OH-terminated amorphous SiO2 (4.1 OH nm⁻²), reaction O-H* + MoCl5 → O-MoCl4* + HCl at a full inhibitor layer of HCOOH (bound by HCOOH + OH* → CHO2* + H2O; 4.1 per nm²), less one molecule per cell,, 1.45 nm² supercell, gas pressure 10 Pa by transition-state theory on rev-vdW-DF2//r2SCAN+rVV10 (remark: not checked against measurements; one patch of a glass that a learned potential made; the slab has a lower form; with estimated vibrations) => base-10 logarithm of the unimolecular rate constant from the adsorbed state in s⁻¹ at 400 °C 0.4
aqueous conversion of [Ti(SO4)(H2O)5]²⁺ (pentagonal bipyramidal, singlet, ligand bound by 2 sulfuryl O) to [Ti(HSO4)(OH)(H2O)5]²⁺ (pentagonal bipyramidal, singlet, ligand bound by 1 sulfuryl O, protonated at sulfuryl O), balanced by liquid water; ligand, in any protonation state: sulfate by LC-ωPBE-D3(BJ)/SMD//B3LYP-D4 with no outer waters (remark: not checked against measurements) => standard-state Gibbs free energy change (25 °C) 22.6 kJ/mol
TaN in P-6m2, randomly placed Al atoms on Ta sites, 11.8 defects per 100 lattice sites, i.e. 24% of the Ta sublattice, static lattice, directionally averaged by r2SCAN + Kubo-Greenwood on PBEsol geometries (remark: not checked against measurements; unreliable and perhaps mostly an artifact, as the method gives even the perfect crystal a sizable resistivity; the host has few or slow carriers, so it may be off severalfold) => ρ0 447 micro-ohm cm, ratio of residual resistivity ρ0 to defect content 38 μΩ cm per % of sites
elementary step CHCCCCH* + * → CHCCC* + CH* on Mo(110) by rev-vdW-DF2 (remark: not checked against measurements) => reaction energy with each species adsorbed separately -0.70 eV
cubic In2O3 (Ia-3) doped with 1.9×10²¹ cm⁻³ Cl (4.17% of the O sites), periodic charge-neutral doping, pristine r2SCAN lattice constants, SOC not included by LAK on r2SCAN geometries (remark: the same calculation in HSE06 missed its lab check) => Fermi level relative to the valence band maximum 3.614 eV, optical band gap widening 1.724 eV, optical effective mass of the conduction electrons 0.467 m0, bare plasma frequency ωp 2.38 eV
gas-phase dissociation Hf(NEtMe)2 → Hf(NEtMe) + NEtMe by ωB97M-V//ωB97X-D3(BJ) (remark: not checked against measurements) => bond cleavage energy at 0 K 3.77 eV
OH-terminated amorphous HfO2 (6.7 OH nm⁻²), reaction O-H* + Hf(NMe2)4 → O-Hf(NMe2)3* + HNMe2 (Hf(NMe2)4 = tetrakis(dimethylamido)hafnium) at a full inhibitor layer of pyrrole (bound by pyrrole + OH* → C4H4N* + H2O; 3.3 per nm²), 1.19 nm² surface unit cell by r2SCAN+rVV10 (remark: an unconfirmed saddle; one patch of a glass that a learned potential made) => r‡(H–N) for the reacting atoms 1.02 angstrom, r‡(Hf–O) for the reacting atoms 2.96 angstrom, r‡(O–H) for the reacting atoms 2.35 angstrom, r‡(Hf–N) for the reacting atoms 2.33 angstrom
the reaction Ir(CH2CHCH2)2* → Ir(CH2CHCH2)(CH2CHCH)* + H* on Ir(111) by harmonic transition-state theory on RPBE//rev-vdW-DF2 (remark: the barrier may be far too high, as the path may not begin at the reactant's lowest pose) => log10 of the forward rate constant in s⁻¹ at 200 °C 7.1, log10 of the forward rate constant in s⁻¹ at 300 °C 8.1, log10 of the forward rate constant in s⁻¹ at 400 °C 8.9, lg(k_rev/s⁻¹) at 300 °C, site-normalised, unit coverages 5.0
InGaZnO4 in a low-density amorphous state at 5.24 g/cm³, O atom (bonded to 1 In, 1 Ga and 1 Zn; 3.61 Å from the defect) at an O vacancy holding two H (charge 0; as two H on metals; the missing O was bonded to 2 In and 2 Zn; nearest metals Zn at 2.1 Å, In at 2.2 Å, Zn at 2.6 Å, In at 3.2 Å and Ga at 3.4 Å) by HSE06 on r2SCAN geometries (remark: such values missed their lab check; a learned potential made the glass; includes a lasting rearrangement of the glass) => ¹⁷O quadrupole coupling C_Q (eQV_zz/h) 5.42 MHz
tetragonal P42/nmc HfO2 with Be substituting 3.12% of the cation sites and charge-compensating vacancies on 1.56% of the O sites, film constrained in plane to the (001) net of the polar phase, biaxially strained by -2%, own lowest-energy orientation, alloy modeled by one Hf31BeO63 SQS by DFT-r2SCAN (remark: not checked against measurements; the tetragonal cell is distorted, and is tetragonal only on average) => direction-averaged optical permittivity 4.66
Hf-substituted wurtzite GaN (cation-site fraction 12.5%) with compensating cation vacancies (cation-site fraction 4.17%), fully relaxed Ga40Hf6N48 supercell, one special quasi-random structure by DFT-HSE06 (remark: not checked against measurements) => a-axis length 3.246 angstrom, c lattice parameter 5.164 angstrom
AlN(10-10), with one OH on each top Al and one H on each top N, etch step *Al + *OH + HBr(g) → *Al-Br + H2O(g) (HBr turning OH into H2O), 0.93 nm² cell by rev-vdW-DF2//r2SCAN+rVV10 (remark: not checked against measurements; the surface is metastable, as it has a lower form) => overall reaction energy (isolated reactants to isolated products) -0.17 eV, energy change on forming the adsorbed products from the separated reactants -0.63 eV, desorption energy E_des of the volatile product 0.46 eV
Ti5Si3 in P6_3/mcm, titanium vacancy defect (Vac_{Ti}), 6g Wyckoff site of Ti by DFT-r2SCAN => ΔV_rel, 192-site supercell -0.6 Å³, vacancy-to-nearest-Si distance 2.47 angstrom
OH-terminated amorphous TiO2 (4.1 OH nm⁻²), reaction O-H* + Ru(EtCp)2 → O-Ru(EtCp)* + EtCpH (Ru(EtCp)2 = bis(ethylcyclopentadienyl)ruthenium) at a full inhibitor layer of acetylacetone (enol) (bound by Hacac + OH* → C5H7O2* + H2O; 2.0 per nm²), 1.46 nm² surface unit cell by optB88-vdW//r2SCAN+rVV10 (remark: not checked against measurements; one patch of a glass that a learned potential made) => ΔEr for forming the adsorbed products from the non-interacting reactants 0.32 eV, overall reaction energy, separated reactants to separated products 0.41 eV
the gas-phase dissociation SnMe2(tBu)⁺ → SnMe(tBu) + CH3⁺ by ωB97M-V//ωB97X-D3(BJ) (remark: not checked against measurements) => D(0 K) 5.32 eV
amorphous WO3 with 4.1 OH per nm² (a model of tungsten's native oxide), reaction O-H* + Ru(EtCp)2 → O-Ru(EtCp)* + EtCpH (Ru(EtCp)2 = bis(ethylcyclopentadienyl)ruthenium) at a full inhibitor layer of butylphosphonic acid (bound by BuPO3H2 + OH* → PC4H10O3* + H2O; 1.4 per nm²), less one molecule per cell,, 1.46 nm² cell by optB88-vdW//r2SCAN+rVV10 (remark: not checked against measurements; one patch of a glass that a learned potential made; the separated products may be too high) => overall reaction energy, separated reactants to separated products 0.27 eV